Simulation summary

SevenNet-0 (machine-learned potential) run on CuAl [No. 221] finished: relative energy vs. the P1̄ polymorph = 42.46 meV/atom